DFT results

r2SCAN meta-GGA run on Ba2TiO4 in P21/c, Cs substituting for Ba (6-fold site), 1 in 8 finished: substitution energy E_sub = 4.67 eV
DFT-LDA run on ZrTiCoPd(110) surface in P4mm, no. 99, 6.3 Å thick finished: average DOS within approximately ±0.2 eV of the Fermi level = 0.993 states/eV per atom
r²SCAN+SOC run on Cd7ZnSeTe7 in R3m, neutral Cd vacancy (site 3 of 7), 48-atom cell, from the pure elements (remark: doubtful: it includes the strain energy of another functional's geometry) finished: E_f = 2.57 eV
r2SCAN meta-GGA run on Hf2TaIr(110) surface in P4/mmm, no. 123, 9.2 Å thick finished: specific surface energy = 2.03 J/m²
r2SCAN meta-GGA run on Nb3Te in Pm-3n, no. 223, Mg_Nb, 1 out of 24 finished: lattice parameter along the a axis = 5.275 Å, avg. dopant–NN distance (14 neighbors) = 3.075 Å, change in cell volume per atom = 0.418 %
PET-OMat-S (machine-learned potential) run on K2Al2SeS3 in P1, no. 1 finished: bulk modulus B = 15 GPa
DFT (PBEsol) run on In9GaPb2 in Pmmm finished: enthalpy of formation = 0.01 eV per atom
r2SCAN meta-GGA run on VAu8(001) surface in I4/mmm, no. 139, 8.0 Å thick (remark: not the ground state) finished: mean NN distance = 2.844 Å, film thickness measured between the outermost atomic centers = 6.051 Å, shortest interatomic distance = 2.800 Å
DFT (PBEsol) run on Ga7As4Sb3 in Cm, no. 8, neutral V_Ga (site 3 of 7), 28-atom cell, chemical potentials of the pure elements (remark: doubtful) finished: E_f = 2.44 eV
DFT (PBEsol) run on cesium tetrahydridoborate(110) surface in F-43m, no. 216, 12.8 Å thick finished: calculated band gap = 5.10 eV
DFT (PBEsol) run on RbTbS2 in R-3m, neutral Rb vacancy, 28-atom cell, from the pure elements finished: E_f = 2.18 eV
DFT (PBEsol) run on La2PtN2 in I4/mmm finished: bulk modulus B = 130 GPa
HSE06 hybrid DFT run on La3AuS6 in P-1, (110) surface, 14.2 Å film (remark: doubtful: the cells may differ in a second way, such as a distortion that only some of them made, so their differences needn't come from the stated change) finished: electron affinity χ = 4.50 eV
r²SCAN+D3(BJ)-ATM run on CsRb2Ag3Bi2 in R-3m, Pt substituting for Ag, 1 in 12 finished: substitution energy E_sub = 0.51 eV
r²SCAN+SOC run on Zr3CoSi3 in C2/m, no. 12, Ta_Zr (7-fold site), 1 out of 18 finished: average DOS within approximately ±0.4 eV of the Fermi level = 0.507 states/eV per atom
HSE12s run on gadolinium scandium oxide(001) surface in P2_1/m, no. 11, 12.0 Å thick finished: valence band maximum below the vacuum level = 6.65 eV